First-principles data

crystal, system, functional, remark, WF shift vs. uncoated substrate (flat-band vacuum-level step) [eV]
clean (10-10) facet of AlN, "ordered monolayer of the phosphonic acid C12H11O3P (R-PO(OH)2 → RPO3H* + H*, R = biphenyl-4-yl, H* on a surface anion), 4.32 × 10¹⁴ molecules/cm², 2 per cell", BEEF-vdW on rev-vdW-DF2 geometries, "this kind of calculation missed its lab check; such changes were mostly too negative; protons moved, so the layer isn't quite the equation's product; the molecules pull a cation off the surface, and may etch it", -1.33